When the (11-23) surface of K3SbSeS3 (space group R3c) is calculated with r2SCAN (remark: perhaps lowered by a distortion), the γ_surf is 0.32 J m-2.